Computed values

Br2Cs3CuF3 (P-1) was studied in r2SCAN, where its mass per unit volume equals 4.05 g cm⁻³, its formation energy with respect to competing phases equals 37 meV/atom and its cohesive energy (E_coh) equals 3.42 eV atom⁻¹.

Br2GeI (C2/m) was studied in r2SCAN+rVV10, where its mass per unit volume equals 3.96 g cm⁻³, its formation energy with respect to competing phases equals 19 meV/atom and its cohesive energy (E_coh) equals 2.61 eV atom⁻¹.

LiNiMnO4 (Imma) was studied in r2SCAN, where its mass per unit volume equals 4.62 g cm⁻³, its formation energy with respect to competing phases equals 10 meV/atom and its cohesive energy (E_coh) equals 4.78 eV atom⁻¹.

FO4STl3 (Fm-3m) was studied in r2SCAN+rVV10, where its mass per unit volume equals 7.20 g cm⁻³, its formation energy with respect to competing phases equals 35 meV/atom and its cohesive energy (E_coh) equals 3.97 eV atom⁻¹.

Within r2SCAN, Pd2Si2Sr (I4/mmm) is found to have a mass per unit volume of 6.40 g cm⁻³, a formation energy with respect to competing phases of -12 meV/atom, a cohesive energy (E_coh) of 4.63 eV atom⁻¹ and a total DOS at the Fermi energy of 0.54 per eV per atom.

Within r2SCAN, RhTe4 (P21/c) is found to have a mass per unit volume of 7.14 g cm⁻³, a formation energy with respect to competing phases of 45 meV/atom, a cohesive energy (E_coh) of 3.15 eV atom⁻¹ and a total DOS at the Fermi energy of 0.30 per eV per atom.

Within r2SCAN, BiF6Lu (P-6) is found to have a mass per unit volume of 7.46 g cm⁻³, a formation energy with respect to competing phases of 30 meV/atom and a cohesive energy (E_coh) of 4.96 eV atom⁻¹.

Within r2SCAN, CrF6Hf (I4/mmm) is found to have a mass per unit volume of 4.15 g cm⁻³, a formation energy with respect to competing phases of 53 meV/atom and a cohesive energy (E_coh) of 5.42 eV atom⁻¹.

AuKPb (P63/mmc) was studied in HSE06, where its mass per unit volume equals 7.75 g cm⁻³ and its formation energy with respect to competing phases equals 165 meV/atom.

Co8Ga3Ta5 (Pm-3m) was studied in r2SCAN, where its mass per unit volume equals 12.28 g cm⁻³, its formation energy with respect to competing phases equals 41 meV/atom, its cohesive energy (E_coh) equals 5.67 eV atom⁻¹ and its total DOS at the Fermi energy equals 0.36 per eV per atom.

Within r2SCAN, F6PdRh (R-3) is found to have a mass per unit volume of 5.49 g cm⁻³, a formation energy with respect to competing phases of 14 meV/atom and a cohesive energy (E_coh) of 3.48 eV atom⁻¹.

Within r2SCAN+D4, chlorine dioxide (ClO2) (P-1) is found to have a mass per unit volume of 2.20 g cm⁻³.

Within PBE, Pd4Sn2TmZr (P4/mmm) is found to have a mass per unit volume of 10.23 g cm⁻³ and a total DOS at the Fermi energy of 0.45 per eV per atom.

Within r2SCAN+rVV10, Fr2PdBr2Cl2 (Cmce) is found to have a mass per unit volume of 5.35 g cm⁻³ and a formation energy with respect to competing phases of 5 meV/atom.

Within r2SCAN+U, KPdCrF6 (Pmmm) is found to have a mass per unit volume of 3.81 g cm⁻³ and a formation energy with respect to competing phases of 51 meV/atom.

Within r2SCAN, GaGe2La2 (P4/mbm) is found to have a mass per unit volume of 6.41 g cm⁻³, a cohesive energy (E_coh) of 4.49 eV atom⁻¹ and a total DOS at the Fermi energy of 0.49 per eV per atom.

Within r2SCAN, AcBaHfO6Sc (P1) is found to have a mass per unit volume of 7.98 g cm⁻³ and a cohesive energy (E_coh) of 7.02 eV atom⁻¹.

Within r2SCAN+rVV10, KS4YZr (P21/m) is found to have a mass per unit volume of 2.99 g cm⁻³, a formation energy with respect to competing phases of 1 meV/atom and a cohesive energy (E_coh) of 5.39 eV atom⁻¹.

Within r2SCAN, As2BaSn2 (P63/mmc) (nonmagnetic calculation) is found to have a mass per unit volume of 5.88 g cm⁻³, a cohesive energy (E_coh) of 3.48 eV atom⁻¹ and a total DOS at the Fermi energy of 0.02 per eV per atom.

BaCaSi (P4/nmm) was studied in PBE, where its mass per unit volume equals 3.37 g cm⁻³, its formation energy with respect to competing phases equals -33 meV/atom, its cohesive energy (E_coh) equals 3.22 eV atom⁻¹ and its total DOS at the Fermi energy equals 0.019 per eV per atom.

HgOs3O9 (P6/mmm) was studied in r2SCAN, where its mass per unit volume equals 8.90 g cm⁻³, its cohesive energy (E_coh) equals 4.88 eV atom⁻¹ and its total DOS at the Fermi energy equals 0.417 per eV per atom.

CaPb2F6 (I4/mmm) was studied in r2SCAN, where its mass per unit volume equals 6.56 g cm⁻³, its formation energy with respect to competing phases equals 20 meV/atom and its cohesive energy (E_coh) equals 4.54 eV atom⁻¹.

Within r2SCAN+rVV10, FeIV (P-3m1) is found to have a mass per unit volume of 5.88 g cm⁻³, a formation energy with respect to competing phases of 355 meV/atom, a cohesive energy (E_coh) of 3.91 eV atom⁻¹ and a total DOS at the Fermi energy of 0.29 per eV per atom.

Within PBE, GeLiY (P-62m) is found to have a mass per unit volume of 4.54 g cm⁻³, a formation energy with respect to competing phases of -81 meV/atom, a cohesive energy (E_coh) of 3.92 eV atom⁻¹ and a total DOS at the Fermi energy of 0.07 per eV per atom.